First-principles data

r²SCAN gives an O atom (bonded to 3 In and 1 Ga; 3.84 Å from the defect) at interstitial H (charge -1; as H on metal; nearest metals Zn at 1.9 Å, In at 1.9 Å, In at 2.1 Å, In at 3.1 Å and In at 3.2 Å) in amorphous In-Ga-Zn oxide (In:Ga:Zn = 3:1:1) (remark: not checked against measurements; a learned potential made the glass; usually not the lowest form at this charge; includes a lasting rearrangement of the glass; without the cell's charged background, about 0.2 eV higher per unit of positive charge; with the core hole its sign may differ) an initial-state O 1s core-level shift (CLS) from the mean O binding energy in the defect-free film of -0.12 eV and an O 1s BE shift (initial state only, same atom, defective minus pristine) of 0.08 eV.